Simulation summary

Formula & Symmetry & Case & Method & Result \\
\hline
CaYPt$_{2}$ & #123 & neutral vacancy on the platinum sublattice (V$_{\mathrm{Pt}}$), supercell size: 32 atoms & r2SCAN & mean outward shift of the defect site's first shell of neighbours -0.002 Å; largest shift of a host atom 0.055 Å \\
cesium potassium rubidium sulfide Cs₃KRb₂S₆ & Imm2 & - & r2SCAN & mean distance from K to its 6 nearest neighbours 3.354 Å \\